Calculated properties

Calculations on a V_O–NH complex near the a-SiO2/a-InGaZnO4 interface (model 2) (in the amorphous InGaZnO4, 3.2 Å away from interface 1) with r2SCAN (remark: one site in one model; a metastable level in HSE06; the glass itself may hold the carrier; the passivant doesn't stay bonded at the defect; includes a wider rearrangement of the stack; the same calculation in HSE06 missed its lab check) yield a (+2/+1) charge transition level above the VBM of amorphous InGaZnO4 of 0.06 eV and a (+1/0) charge transition level above the VBM of amorphous InGaZnO4 of 0.02 eV.